Computed values

r2SCAN+D3(BJ) run on ordered Ga0.5Al0.5Se0.5S0.5 in P3m1 finished: CBM effective mass = 0.54 m0
DFT (LDA) run on ordered Mg0.25Zn0.75O in Cc, -1% (001) biaxial strain finished: CBM effective mass = 0.22 m0
DFT-PBE run on BaSrHfPbO6 in Pmm2, on the lattice of BaSrHfTiO6 (remark: doubtful) finished: CBM effective mass = 0.35 m0
LAK run on Ruddlesden-Popper TiSr2O4, +2% equibiaxial strain in (110), other strain components zero (remark: doubtful) finished: CBM effective mass = 0.72 m0
PBE+D3 run on ordered GaTe0.25Se0.5S0.25 in P3m1 finished: CBM effective mass = 0.11 m0
DFT-PBE run on B2S2Te in I4_1md finished: CBM effective mass = 0.95 m0
DFT-PBE run on ordered Mg0.5Cd0.25Zn0.25O in P4mm finished: CBM effective mass = 0.24 m0
DFT-r2SCAN run on TiAl2SrO6 in P4/mmm finished: CBM effective mass = 0.99 m0
AM05 run on MgTe in Fm-3m finished: CBM effective mass = 0.21 m0
DFT-PBE run on In3Al5N8 in Cm finished: CBM effective mass = 0.23 m0
DFT-PBE run on ZnBe3O3Se in Pm, uniaxial strain ε = +1.5% along [100] finished: CBM effective mass = 0.38 m0
revPBE run on Pb3Zr2SnO9 in P4/mmm, at 4 GPa (remark: doubtful) finished: CBM effective mass = 0.29 m0
DFT-PBEsol run on HfSnSc2O6 in R-3, under an applied pressure of 3 GPa finished: CBM effective mass = 0.88 m0
GLLB-SC run on SnCs2ICl5 in I4mm, +3% (100) biaxial strain finished: CBM effective mass = 0.76 m0
AM05 run on beta-quartz GeO2 finished: CBM effective mass = 0.39 m0
r2SCAN+D3(BJ) run on ordered InTe0.5Se0.5 in P6_3mc finished: CBM effective mass = 0.10 m0
DFT (LDA) run on Zn3HgMg2Te6 in P3m1 finished: CBM effective mass = 0.07 m0
LDA+SOC run on Ga3P2As in P3m1, -0.8% (0001) biaxial strain (remark: doubtful) finished: CBM effective mass = 0.18 m0
PBEsol+D3(BJ) run on c-Na3SbS4, under an applied pressure of 1 GPa finished: CBM effective mass = 0.72 m0
PBE+D3(BJ) run on AgInP2O6 in C2 finished: CBM effective mass = 0.45 m0
r2SCAN+rVV10 run on Nb2MgBa3O9 in P-3m1, uniaxial strain ε = -3.6% along [0001] finished: CBM effective mass = 0.74 m0
DFT-PBEsol run on ordered Sr0.5Ba0.5Hf0.5Ti0.5O3 in P4/mmm, with the lattice vectors of SrBaHfZrO6 finished: CBM effective mass = 0.69 m0
DFT-PBEsol run on ordered Hf0.5Zr0.5O2 in P2_1/m, uniaxial strain ε = +0.5% along [100] finished: CBM effective mass = 0.83 m0
DFT-PBE run on AlGa2ScO6 in Cm, -0.75% (100) biaxial strain finished: CBM effective mass = 0.34 m0